Calculated properties

According to r2SCAN+rVV10, SiMe3(OMe) adsorbed on amorphous HfO2 with 6.7 OH per nm² (undissociated, 0.84 molecules/nm²) (remark: one small patch, and a learned potential made the glass) has a shortest bond length between an O atom of the adsorbate and an Hf atom of the surface of 2.39 Å, a largest Δr(Si–O) upon adsorption of 0.048 Å, a largest Δr(C–O) upon adsorption of 0.025 Å and a largest Δr(Si–C) upon adsorption of -0.015 Å.